Simulation summary

- KAsS2 (#166): PET-OMat-S (machine-learned potential) shear modulus (Hill average) 28.62 GPa, Young's modulus (Hill average) 71.11 GPa, elastic constant C11 91.67 GPa, elastic constant C12 21.10 GPa, elastic constant C13 26.45 GPa, elastic constant C33 83.03 GPa
- NaIn (Fd-3m): PET-OMat-S (machine-learned potential) shear modulus (Hill average) 9.32 GPa, Young's modulus (Hill average) 24.43 GPa, elastic constant C11 27.09 GPa, elastic constant C12 18.77 GPa, elastic constant C44 15.84 GPa, Poisson's ratio (Hill average) 0.311